DFT results

dicobalt silicide contact to silicon(100), with segregated In by DFT (r2SCAN) -> interfacial energy σ 0.76 J/m^2
AuIn2 contact to zinc oxide (10-10) by DFT (r2SCAN) -> interfacial energy σ 0.98 J/m^2
indium contact to InGaAs2(001) by DFT (r2SCAN) -> interfacial energy σ 0.37 J/m^2
platinum ditelluride contact to zinc oxide (000-1) by DFT (r2SCAN) -> interfacial energy σ 1.17 J/m^2
molybdenum mononitride contact to 3C-SiC(110) by DFT (r2SCAN) -> interfacial energy σ 0.55 J/m^2
tricobalt boride contact to 4H-SiC(000-1) by DFT (r2SCAN) -> interfacial energy σ 1.69 J/m^2